A Zn atom (bonded to 4 O; 4.00 Å from the defect) at interstitial H (charge +1; as a hydroxyl; nearest metals Ga at 2.4 Å, In at 2.5 Å, In at 2.7 Å, In at 2.9 Å and In at 3.0 Å) in amorphous InGaZnO4 was studied in LAK on r2SCAN geometries (remark: such values missed their lab check; a learned potential made the glass), where its quadrupole coupling C_Q of ⁶⁷Zn equals -26.7 MHz.

Within r2SCAN+rVV10, a surface Sn atom (bonded to 6 O; 2.0 Å below the surface's top heavy atom; one of 12 alike) of hydroxylated rutile SnO2(110), with 4.7 terminal OH and 4.7 bridging OH per nm² is found to have a shortest bond length Sn-O of 2.02 Å and a longest bond length Sn-O of 2.09 Å.

the first intermediate in the aqueous cleavage of the Si-H bond of SiH-H on an edge of a ten-atom cage cut from silicon and capped with H, as on a (100) face (a cluster model of silicon) by OH⁻ (3 further explicit waters, etchant at 1 mol/L, associative path; at this point: adduct) was studied in B3LYP-D4/C-PCM, where its Si-H distance (bond to the leaving group) equals 1.484 Å, its Si-O distance (new bond) equals 1.767 Å and its angle between the new bond and the bond to the leaving group equals 100 degrees.

Y-doped rutile TiO2 with 1 Y replacing Ti and 1 interstitial Li per 8 formula units (minimum-energy configuration among those tried, relaxed to σ = 0, SG P1, ideal rutile axes a ≤ b, one domain, 0 K, constant strain) was studied in DFT (LDA) (remark: the same calculation in r2SCAN+rVV10 missed its lab check; the cell is polar, so this may be a frozen ferroelectric's response; undoped rutile TiO2 comes out much too soft), where its lowest principal static permittivity equals 24.4, its middle principal static permittivity equals 70.0 and its highest principal static permittivity equals 77.8.